Calculated properties

intermetallic TaMnCoAl (space group F-43m, #216)
functional: DFT (r2SCAN)
strongest infrared line wavenumber: 214 cm-1
IR intensity of the most intense mode: 2358 km/mol
IR intensity summed over all modes: 4416 km/mol
highest polar longitudinal optical phonon frequency: 382 cm-1

weberite Ca2Sb2O7
functional: DFT (r2SCAN)
per-axis rms displacement of Ca atoms from equilibrium at 298 K: 0.097 Å
per-axis rms displacement of Sb atoms from equilibrium at 298 K: 0.051 Å
per-axis rms displacement of O atoms from equilibrium at 298 K: 0.083 Å

1:2 ordered perovskite Ba3CoTa2O9, temperature: 300 K
functional: r2SCAN+U
a-axis κph within one 100 nm crystallite: 4.3 W/mK
single-grain lattice thermal conductivity κl (b axis, 100 nm grain): 4.3 W/mK
grain-interior phonon thermal conductivity parallel to c at 100 nm grain size: 3.5 W/mK

BaVOF4 (space group Fdd2, #43)
functional: r2SCAN+U
Ba-projected mean phonon frequency: 90 cm-1
V-projected mean phonon frequency: 359 cm-1
O-projected mean phonon frequency: 423 cm-1
F-projected mean phonon frequency: 285 cm-1